DFT results

We ran PET-OMat-S (machine-learned potential) on V<sub>2</sub>Ir (space group I4/mmm) (remark: without LO-TO splitting) and found that its highest phonon wavenumber at q = 0 (without LO–TO splitting) is 340 cm-1. When Hf<sub>2</sub>Nb<sub>2</sub>WC<sub>5</sub> (space group R3m) (+1.6% biaxial strain in the (0001) plane) is calculated with r²SCAN, the V/N is 11.8 Å^3/atom.